r2SCAN predicts that K3RbPd2O4 [#8] (remark: doubtful) has an electron band mass of 2.96 m_e.

HSE06 predicts that B2 iron monosilicide (at 6 GPa) (remark: doubtful: the average over energy may be far from the value at the Fermi level itself, and can even change the other way) has a near-Fermi-level density of states (DOS, window half-width ≈ 0.2 eV) of 0.044 states/eV per atom.

HSE06 gives GaAlPSb [#115] (at 1.5 GPa) a computed energy band gap of 1.06 eV.

PBEsol predicts that Ag3AlB8 [P6/mmm] has a formation energy from the elements of 0.33 eV/atom.

HSE12 predicts that HfPd3Au2 [#65] has a near-Fermi-level density of states (DOS, window half-width ≈ 0.2 eV) of 0.246 states/eV per atom.

PET-OMAD-S (machine-learned potential) gives Pb3S2Se [#164] an incompressibility of 51 GPa.

r2SCAN gives Pt2Cu3 [#166] (+2.4% biaxial strain in (0001), no Poisson relaxation) (remark: without LO-TO splitting) a highest phonon wavenumber at q = 0 (without LO–TO splitting) of 228 cm⁻¹.

r2SCAN predicts that Au4In3GaO8 [#164] has a formation energy from the elements of -1.17 eV/atom.

r2SCAN gives CaGe4O9 [C2] (-1% biaxial strain in the (010) plane) (remark: without LO-TO splitting) a highest phonon wavenumber at q = 0 (without LO–TO splitting) of 917 cm⁻¹.

HSE06 predicts that Ba3HfZrTiO9 [#156] (-1% isotropic strain within the (0001) plane) has a unit-cell parameter a of 5.755 Å, a unit cell dimension c of 7.174 Å, a crystallographic density Dx of 7.049 g/cc, a mean nearest-neighbor separation of 2.187 Å, a shortest Ti–neighbor distance in the first coordination shell of 1.974 Å and a longest Ti bond length in the first coordination shell of 1.977 Å.

PBEsol gives Mg2SnGeP4 [I-4] a cell volume per atom of 23.3 Å^3/atom.

MACE-MPA-0 (machine-learned potential) gives Ti2CN4 [P-3m1] a formation energy from the elements of -0.88 eV/atom.

PBEsol gives Mo2IrRh [P4/mmm] a formation energy from the elements of -0.26 eV/atom.

PET-OMat-S (machine-learned potential) gives Mg2HgZnTe2Se2 [#25] a formation energy from the elements of -0.70 eV/atom.

PBEsol gives InGa2Al3P6 [#25] a polycrystalline longitudinal sound velocity of 6.460 km s⁻¹, a transverse elastic wave velocity in the polycrystal of 3.632 km s⁻¹ and a θD^el of 435.5 K.

LAK predicts that chalcopyrite AGSe has a computed minimum direct band gap of 1.226 eV. In experiments on AgGaSe2 (I-42d), the band gap is 1.8 eV.